Simulation summary

Ba3RhAs3 (barium rhodium arsenide) (C2/m, monoclinic) | DFT-r2SCAN | energy of formation -1.13 eV per atom